DFT results

Crystal & Space group & Case & Method & Remark & Mass-weighted displacement ΔQ between the charge states (+1/0) [amu^½ Å] & Largest displacement of an atom between the charge states (+1/0) [Å] \\
\hline
monoclinic HfO2 & P21/c & N on O's site, on the O site with 3 Hf neighbours at a mean 2.08 Å, net spin 0 μB at charge +1 and 1 μB at charge 0 & DD-r2SCAN & one charge is never the lowest (negative U) & 6.08 & 0.84 \\